Simulation summary

Formula	Space group	Functional	Result
In3AlGeSiAs4	#8	DD-r²SCANH with spin-orbit coupling	calculated band gap 1.08 eV
Be3WN4	Pmn21	r2SCAN	modulus of rigidity 116 GPa; elastic modulus 290 GPa
MoRuGe	F-43m	r²SCAN+rVV10	net magnetization 0.00 μ_B/atom
Ge4O3S5	#3	HSE06	calculated minimum direct energy gap 3.65 eV
KCuTe	P63/mmc	HSE06	calculated minimum direct energy gap 1.75 eV
Ba3LaSn4O12	#229	r2SCAN	ΔEf -2.47 eV/atom
Sc2TeS	#194	r2SCAN	incompressibility 87 GPa
Mg2PdCuSnSb	R3m	r²SCAN+rVV10, from the optical spectrum	plasma frequency of the Drude term 6.48 eV